Simulation summary

Q: What does HSE06 hybrid DFT give for C substituting for O complexed with Ge substituting for Zr in monoclinic ZrO2 (charge -1, spin 1/2, on the O site with 4 Zr at a mean 2.21 Å, about C1 symmetry, nucleus: Zr with 6 O at 2.02 to 2.34 Å and 1 C at 2.32 Å, 2.32 Å from the atom with the most spin) (remark: this charge is never the stable one; the isotropic part is numerically unsure by about 3 MHz; the isotropic part lacks core polarization)?
A: The A(⁹¹Zr) principal value (smallest in magnitude) is -9.05 MHz, the zirconium-91 principal hyperfine coupling (intermediate in magnitude) is -11.1 MHz and the ⁹¹Zr principal hyperfine coupling constant of largest magnitude is -21.6 MHz.